Simulation summary

Formula  Space group  Functional  Remark  Result
ScSeS  C2/m  r2SCAN with spin–orbit coupling  The undoped crystal's own electrons and holes change the coefficient by 10 μV/K or more up to 10¹⁹ per cm³ at 600 K and up to 10²⁰ at 900 K, and the second set's often at heavier doping and lower temperature too. Those values hang on the gap, and on giving electrons and holes the same relaxation time. r2SCAN usually makes a gap too narrow. HSE06 gives these bands a gap of 0.89 eV  intrinsic S at 300 K 11 uV/K; intrinsic S at 600 K -2 uV/K; intrinsic S at 900 K 0 uV/K
Y3NTe3  P21/c  r2SCAN with spin–orbit coupling  -  Seebeck coefficient α (undoped, direction of maximum σ, T = 900 K) 438 uV/K; S (undoped, second-best conducting axis, 900 K) 223 uV/K; intrinsic thermopower along the third most conductive direction at 900 K 305 uV/K
CaMgIn4S8  R3m  HSE06 with spin–orbit coupling  -  Seebeck coefficient S_a of the undoped material at 900 K -760 uV/K; Seebeck tensor component S_cc at 900 K without doping -775 uV/K
Ca6Si2NF  Fm-3m  r2SCAN with spin–orbit coupling  The undoped crystal's own electrons and holes change the coefficient by 10 μV/K or more up to 10¹⁸ per cm³ at 600 K and up to 10¹⁹ at 900 K, and the second set's often at heavier doping and lower temperature too. Those values hang on the gap, and on giving electrons and holes the same relaxation time. r2SCAN usually makes a gap too narrow. HSE06 gives these bands a gap of 0.66 eV  intrinsic S at 300 K -25 uV/K; intrinsic S at 600 K 45 uV/K; intrinsic S at 900 K 58 uV/K
AsS2  P-1  r2SCAN with spin–orbit coupling  -  Seebeck coefficient α (undoped, direction of maximum σ, T = 900 K) 365 uV/K; S (undoped, second-best conducting axis, 900 K) -306 uV/K; intrinsic thermopower along the third most conductive direction at 900 K -847 uV/K
ScPSe4  P-1  r2SCAN with spin–orbit coupling  The undoped crystal's own electrons and holes change the coefficient by 10 μV/K or more up to 10¹⁸ per cm³ at 900 K, and the second set's often at heavier doping and lower temperature too. Those values hang on the gap, and on giving electrons and holes the same relaxation time. r2SCAN usually makes a gap too narrow. HSE06 gives these bands a gap of 1.72 eV  intrinsic S at 600 K -256 uV/K; intrinsic S at 900 K -205 uV/K
AgCuZrTe3  C2/m  HSE06 with spin–orbit coupling  -  Seebeck coefficient α (undoped, direction of maximum σ, T = 300 K) 204 uV/K; Seebeck coefficient α (undoped, direction of maximum σ, T = 600 K) 43 uV/K; Seebeck coefficient α (undoped, direction of maximum σ, T = 900 K) 7 uV/K; S (undoped, second-best conducting axis, 300 K) 327 uV/K; S (undoped, second-best conducting axis, 600 K) 114 uV/K; S (undoped, second-best conducting axis, 900 K) 102 uV/K
HgInPSe  R3m  r2SCAN with spin–orbit coupling  The undoped crystal's own electrons and holes change the coefficient by 10 μV/K or more up to 10¹⁸ per cm³ at 300 K, up to 10¹⁹ at 600 K and up to 10¹⁹ at 900 K, and the second set's often at heavier doping and lower temperature too. Those values, of which some even have their sign reversed, hang on the gap, and on giving electrons and holes the same relaxation time. r2SCAN usually makes a gap too narrow. HSE06 gives these bands a gap of 0.55 eV  intrinsic S at 300 K -266 uV/K; intrinsic S at 600 K -144 uV/K; intrinsic S at 900 K -104 uV/K
CdSiAsP  I2_12_12_1  HSE06 with spin–orbit coupling  -  intrinsic S at 900 K -325 uV/K
FeSi-type osmium monosilicide  -  r2SCAN with spin–orbit coupling  The undoped crystal's own electrons and holes change the coefficient by 10 μV/K or more up to 10¹⁸ per cm³ at 300 K, up to 10²⁰ at 600 K and up to 10²⁰ at 900 K, and the second set's often at heavier doping and lower temperature too. Those values hang on the gap, and on giving electrons and holes the same relaxation time. HSE06 gives these bands a gap of 0.77 eV  intrinsic S at 300 K 108 uV/K; intrinsic S at 600 K 59 uV/K; intrinsic S at 900 K 40 uV/K
Pd2P2O7 (palladium(II) diphosphate)  C2/c  r2SCAN with spin–orbit coupling  The undoped crystal's own electrons and holes change the coefficient by 10 μV/K or more up to 10¹⁹ per cm³ at 900 K, and the second set's often at heavier doping and lower temperature too. Those values, of which some even have their sign reversed, hang on the gap, and on giving electrons and holes the same relaxation time. r2SCAN usually makes a gap too narrow. HSE06 gives these bands a gap of 2.85 eV; The holes are so heavy that they may hop rather than move in bands, which the calculation assumes  Seebeck coefficient α (undoped, direction of maximum σ, T = 600 K) -947 uV/K; Seebeck coefficient α (undoped, direction of maximum σ, T = 900 K) -666 uV/K; S (undoped, second-best conducting axis, 600 K) -921 uV/K; S (undoped, second-best conducting axis, 900 K) -629 uV/K; intrinsic thermopower along the third most conductive direction at 600 K -590 uV/K; intrinsic thermopower along the third most conductive direction at 900 K -392 uV/K
Zr2NiRuBi2  I-42d  r2SCAN with spin–orbit coupling  The undoped crystal's own electrons and holes change the coefficient by 10 μV/K or more up to 10¹⁸ per cm³ at 600 K and up to 10¹⁹ at 900 K, and the second set's often at heavier doping and lower temperature too. Those values, of which some even have their sign reversed, hang on the gap, and on giving electrons and holes the same relaxation time. HSE06 gives these bands a gap of 0.67 eV  intrinsic S at 300 K 11 uV/K; intrinsic S at 600 K -31 uV/K; intrinsic S at 900 K -54 uV/K
Sn2O3 (ditin trioxide)  C2/m  r2SCAN with spin–orbit coupling  -  intrinsic S at 900 K -433 uV/K
CuPt-ordered In2AsP  R3m  r2SCAN with spin–orbit coupling  The undoped crystal's own electrons and holes change the coefficient by 10 μV/K or more up to 10¹⁸ per cm³ at 600 K and up to 10¹⁹ at 900 K, and the second set's often at heavier doping and lower temperature too. Those values, of which some even have their sign reversed, hang on the gap, and on giving electrons and holes the same relaxation time. r2SCAN usually makes a gap too narrow. HSE06 gives these bands a gap of 0.74 eV  Seebeck coefficient S_a of the undoped material at 300 K -559 uV/K; Seebeck coefficient S_a of the undoped material at 600 K -282 uV/K; Seebeck coefficient S_a of the undoped material at 900 K -180 uV/K; Seebeck tensor component S_cc at 300 K without doping -734 uV/K; Seebeck tensor component S_cc at 600 K without doping -354 uV/K; Seebeck tensor component S_cc at 900 K without doping -228 uV/K
Cd5TeS4  I-4m2  HSE06 with spin–orbit coupling  -  Seebeck coefficient S_a of the undoped material at 900 K -286 uV/K; Seebeck tensor component S_cc at 900 K without doping -748 uV/K
CuIn5Se4S4  P-42m  HSE06 with spin–orbit coupling  -  Seebeck coefficient S_a of the undoped material at 900 K -663 uV/K; Seebeck tensor component S_cc at 900 K without doping -688 uV/K
Rb2AgVS4  Fddd  r2SCAN with spin–orbit coupling  -  intrinsic S at 900 K 703 uV/K
Y4N2Te2Se  C2/m  HSE06 with spin–orbit coupling  -  Seebeck coefficient α (undoped, direction of maximum σ, T = 600 K) 219 uV/K; Seebeck coefficient α (undoped, direction of maximum σ, T = 900 K) 127 uV/K; S (undoped, second-best conducting axis, 600 K) 530 uV/K; S (undoped, second-best conducting axis, 900 K) 462 uV/K; intrinsic thermopower along the third most conductive direction at 600 K 596 uV/K; intrinsic thermopower along the third most conductive direction at 900 K 534 uV/K
Ag2PO3F (silver fluorophosphate)  C2/c  r2SCAN with spin–orbit coupling  The undoped crystal's own electrons and holes change the coefficient by 10 μV/K or more up to 10¹⁸ per cm³ at 900 K, and the second set's often at heavier doping and lower temperature too. Those values hang on the gap, and on giving electrons and holes the same relaxation time. r2SCAN usually makes a gap too narrow. HSE06 gives these bands a gap of 2.65 eV; The holes are so heavy that they may hop rather than move in bands, which the calculation assumes  Seebeck coefficient α (undoped, direction of maximum σ, T = 900 K) -700 uV/K; S (undoped, second-best conducting axis, 900 K) -738 uV/K; intrinsic thermopower along the third most conductive direction at 900 K -743 uV/K
Bi3InSn2Se8  C2/m  HSE06 with spin–orbit coupling  -  intrinsic thermopower along the third most conductive direction at 300 K 273 uV/K; intrinsic thermopower along the third most conductive direction at 600 K 240 uV/K; intrinsic thermopower along the third most conductive direction at 900 K 235 uV/K
tetragonal silver gallium disulfide  -  r2SCAN with spin–orbit coupling  -  intrinsic S at 900 K -690 uV/K
SrCaSn  Pnma  r2SCAN with spin–orbit coupling  The undoped crystal's own electrons and holes change the coefficient by 10 μV/K or more up to 10¹⁸ per cm³ at 600 K and up to 10¹⁹ at 900 K, and the second set's often at heavier doping and lower temperature too. Those values, of which some even have their sign reversed, hang on the gap, and on giving electrons and holes the same relaxation time. r2SCAN usually makes a gap too narrow. HSE06 gives these bands a gap of 0.64 eV  Seebeck coefficient S_a of the undoped material at 300 K 648 uV/K; Seebeck coefficient S_a of the undoped material at 600 K 279 uV/K; Seebeck coefficient S_a of the undoped material at 900 K 112 uV/K; Seebeck tensor component S_bb at 300 K without doping -932 uV/K; Seebeck tensor component S_bb at 600 K without doping -503 uV/K; Seebeck tensor component S_bb at 900 K without doping -355 uV/K
Hf3PN6  Cmc21  HSE06 with spin–orbit coupling  -  intrinsic S at 300 K 1 uV/K; intrinsic S at 600 K 6 uV/K; intrinsic S at 900 K 10 uV/K
Ba2ZnSbN  P2_1/m  HSE06 with spin–orbit coupling  -  Seebeck coefficient α (undoped, direction of maximum σ, T = 600 K) 659 uV/K; Seebeck coefficient α (undoped, direction of maximum σ, T = 900 K) 452 uV/K; S (undoped, second-best conducting axis, 600 K) -402 uV/K; S (undoped, second-best conducting axis, 900 K) -296 uV/K; intrinsic thermopower along the third most conductive direction at 600 K -195 uV/K; intrinsic thermopower along the third most conductive direction at 900 K -208 uV/K